[r²SCAN+rVV10] self-supporting (100)-cut sheet of tetragonal anatase (I41/amd) TiO2 made up of 9 layers of cations, bare surfaces (remark: not checked against measurements; these methods wrongly put other TiO2 phases below rutile): total energy minus that of the bulk rutile (P42/mnm) phase = 242.4 meV per cation, energy of the parent bulk crystal relative to bulk rutile (P42/mnm) = -4.3 meV per cation